formula & system & functional & remark & result \\
\hline
hydroxylated β-Ga2O3(010), with 5.8 terminal OH and 5.8 bridging OH per nm² & reaction O-H* + Sn(OMe)4 → O-Sn(OMe)3* + MeOH (first ligand exchange), 1.37 nm² cell & transition-state theory on r²SCAN+rVV10 & this method missed its lab check on barriers; a higher saddle may lie on the way; other bonds change too; the products lie above the transition state & lg(k/s⁻¹), adsorbed state → TS, at 100 °C -6.6; lg(k/s⁻¹), adsorbed state → TS, at 200 °C -2.4; lg(k/s⁻¹), adsorbed state → TS, at 300 °C 0.4; lg(k/s⁻¹), adsorbed state → TS, at 400 °C 2.3 \\
SiO2(101) (α-cristobalite, 4.9 Cl/nm²) & etch step (*O)SiCl3 + HCl(g) + H2O(g) → *OH + H2O(g) + SiCl4(g) (HCl breaking the last Si-O back bond, with H2O as the proton's relay; once the site has reacted with 2 HCl), 1.63 nm² surface cell & transition-state theory on r²SCAN+rVV10 & this method missed its lab check on barriers & log₁₀[k(25 °C)/s⁻¹] for reaction from the adsorbed complex -16.1; log₁₀[k(250 °C)/s⁻¹] for reaction from the adsorbed complex -4.7; log₁₀[k(600 °C)/s⁻¹] for reaction from the adsorbed complex 1.3 \\
β-Si3N4(0001) slab capped with 6.0 NH2/nm² and 6.0 NH/nm² & etch step (*N)2(*NH)SiF + HF(g) + H2O(g) → (*N)2SiF2···*NH2 + H2O(g) (HF adding across the Si-N back bond (to *NH), with H2O as the proton's relay; biaxially strained by -4%), 1.38 nm² surface cell & transition-state theory on HSE06-D3(BJ)//r²SCAN+rVV10 with a ωB97M-V cluster correction & r2SCAN+rVV10 missed its lab check on barriers; other bonds change too; the products lie above the transition state; this method's largest rise lies between other states & log₁₀[k(25 °C)/s⁻¹] for reaction from the adsorbed complex -15.9; log₁₀[k(250 °C)/s⁻¹] for reaction from the adsorbed complex -3.8; log₁₀[k(600 °C)/s⁻¹] for reaction from the adsorbed complex 2.5 \\
unpassivated, adsorbate-free Si(001) surface, 2×1 & reaction GeH3CH3(g) → GeH2CH3* + H* (dissociative adsorption) at neighbouring atoms of two dimers in one row (bare Si and bare Si), 2.36 nm² surface cell & transition-state theory on r²SCAN+rVV10 & this method missed its lab check on barriers & lg(k/s⁻¹), adsorbed state → TS, at 800 °C 10.5 \\
4H-SiC(0001), with one OH on each top Si atom & reaction O-H* + AlMe3 → O-AlMe2* + CH4 (first ligand exchange), 0.98 nm² supercell & transition-state theory on rev-vdW-DF2//r²SCAN+rVV10 & r2SCAN+rVV10 missed its lab check on barriers; a lower path may exist; on the hexagonally stacked one of this polytype's two terraces & log10(kf/s⁻¹) at 300 °C starting from the adsorbed pre-reaction complex 9.5; log10(kf/s⁻¹) at 400 °C starting from the adsorbed pre-reaction complex 9.9 \\
clean GaN(10-10) & reaction NH3(g) → NH2* + H* (dissociative adsorption; NH2 goes to the Sc atom and H to the N atom) at two bonded surface atoms (bare Sc and bare N), 1.32 nm² cell & transition-state theory on r²SCAN+rVV10 & this method missed its lab check on barriers & lg(k/s⁻¹), adsorbed state → TS, at 700 °C 9.9; lg(k/s⁻¹), adsorbed state → TS, at 900 °C 10.4; lg(k/s⁻¹), adsorbed state → TS, at 1100 °C 10.9 \\
TiO2(101) (anatase), bare & reaction AlMe3 → AlMe2* + Me* (dissociative adsorption), 1.16 nm² supercell & transition-state theory on RPBE//r²SCAN+rVV10 & r2SCAN+rVV10 missed its lab check on barriers & log10(kf/s⁻¹) at 100 °C starting from the adsorbed pre-reaction complex 8.1; log10(kf/s⁻¹) at 200 °C starting from the adsorbed pre-reaction complex 9.2; log10(kf/s⁻¹) at 300 °C starting from the adsorbed pre-reaction complex 9.9; log10(kf/s⁻¹) at 400 °C starting from the adsorbed pre-reaction complex 10.5 \\
(-111) surface of monoclinic HfO2, hydroxylated with 2.3 terminal and 2.3 bridging OH per nm² & reaction O-H* + SiI4 → O-SiI3* + HI (first ligand exchange), 1.31 nm² supercell & transition-state theory on r²SCAN+rVV10 & this method missed its lab check on barriers; a higher saddle may lie on the way; the reference surface relaxed to a lower form; the saddle may be that of another motion; the surface rearranged as it relaxed & log k (k in s⁻¹) for crossing the barrier from an intermediate, 100 °C 5.1; log k (k in s⁻¹) for crossing the barrier from an intermediate, 200 °C 6.8; log k (k in s⁻¹) for crossing the barrier from an intermediate, 300 °C 7.9; log k (k in s⁻¹) for crossing the barrier from an intermediate, 400 °C 8.7 \\
H-terminated AlN(0001) apart from the reaction site & reaction NH3(g) + C2H5* → NH2* + C2H6(g) (exchange with a surface group; the molecule's H atom bonds to the surface group's C atom, and the rest of the molecule stays on the surface) at a surface Al atom, 0.75 ML H coverage, H on an adjacent Al, 1.00 nm² surface cell & transition-state theory on ωB97M-V//r²SCAN+rVV10 & not checked against measurements; a higher saddle may lie on the way; the barrier may be largely the molecule's release from another site & lg(k/s⁻¹), adsorbed state → TS, at 1100 °C 7.5; lg(k/s⁻¹), adsorbed state → TS, at 1350 °C 8.4; lg(k/s⁻¹), adsorbed state → TS, at 1600 °C 9.0 \\
(001)-(2×1) surface of Ge, clean away from the reaction site & reaction F* + H* → HF(g) (recombinative desorption) at the two atoms of one dimer (Ge-F and Ge-H), 2.56 nm² surface cell & transition-state theory on RPBE//r²SCAN+rVV10 & r2SCAN+rVV10 missed its lab check on barriers & log10 of the rate coefficient for crossing the barrier, in s⁻¹, at 300 °C 0.1; log10 of the rate coefficient for crossing the barrier, in s⁻¹, at 400 °C 2.1; log10 of the rate coefficient for crossing the barrier, in s⁻¹, at 500 °C 3.5 \\
otherwise clean Ge(001)-2×1 & reaction CH3* + H* → CH4(g) (recombinative desorption) at facing atoms of two dimer rows (Ge-CH3 and Sn-H), 2.56 nm² cell & transition-state theory on r²SCAN+rVV10 & this method missed its lab check on barriers & log10 of the rate coefficient for crossing the barrier, in s⁻¹, at 300 °C -2.7; log10 of the rate coefficient for crossing the barrier, in s⁻¹, at 400 °C -0.4; log10 of the rate coefficient for crossing the barrier, in s⁻¹, at 500 °C 1.4 \\
Si0.5Ge0.5(100)-(2×1) with its dimer atoms each bearing one H & etch step (*Ge)SiF3 + HF(g) + H2O(g) → *GeH + H2O(g) + SiF4(g) (HF breaking the last Si-Ge back bond, with H2O as the proton's relay; once the site has reacted with 2 HF), Si site, starting bonds (Å): F 1.58, F 1.59, F 1.59, Ge 2.37, cell 1.22 nm² & transition-state theory on r²SCAN+rVV10 & this method missed its lab check on barriers; a lower path may exist; one random arrangement of the alloy & log10 of the rate coefficient in s⁻¹ for crossing the activation barrier from the adsorbed state, 25 °C -6.5; log10 of the rate coefficient in s⁻¹ for crossing the activation barrier from the adsorbed state, 250 °C 0.8; log10 of the rate coefficient in s⁻¹ for crossing the activation barrier from the adsorbed state, 600 °C 4.7 \\
bare GaSb(110) & reaction Te(C2H5)2(g) → TeC2H5* + C2H5* (dissociative adsorption; TeC2H5 goes to the Sb atom and C2H5 to the Ga atom) at two bonded surface atoms (bare Ga and bare Sb), 1.58 nm² surface cell & transition-state theory on r²SCAN+rVV10 & this method missed its lab check on barriers & lg(k/s⁻¹), adsorbed state → TS, at 400 °C 1.5; lg(k/s⁻¹), adsorbed state → TS, at 550 °C 3.7; lg(k/s⁻¹), adsorbed state → TS, at 700 °C 5.2 \\
Co(0001) + 4.8 Cl nm⁻² (terrace) & etch step *CoCl + *Cl → CoCl2(g) (the Co is an adatom, and takes Cl from the terrace), 0.84 nm² surface cell & transition-state theory on r²SCAN+rVV10 & not checked against measurements; a lower path may exist; the products lie above the transition state; the saddle may be that of another motion & log10 of the rate coefficient for barrier crossing in s⁻¹ at 25 °C 8.4; log10 of the rate coefficient for barrier crossing in s⁻¹ at 250 °C 10.3; log10 of the rate coefficient for barrier crossing in s⁻¹ at 600 °C 11.2 \\
adsorbate-free GaAs(110) & reaction SiH3(NiPr2) → SiH3* + NiPr2* (dissociative adsorption), 1.35 nm² surface cell & transition-state theory on HSE06-D3(BJ)//r²SCAN+rVV10 & r2SCAN+rVV10 missed its lab check on barriers; a higher saddle may lie on the way & lg(k/s⁻¹), adsorbed state → TS, at 100 °C -4.9; lg(k/s⁻¹), adsorbed state → TS, at 200 °C -1.2; lg(k/s⁻¹), adsorbed state → TS, at 300 °C 1.2; lg(k/s⁻¹), adsorbed state → TS, at 400 °C 2.9 \\